{"compound": "orthorhombic KGe3P3", "space_group": "Pmc2_1, #26", "method": "DFT-r2SCAN", "volume [Å^3/atom]": 25.7}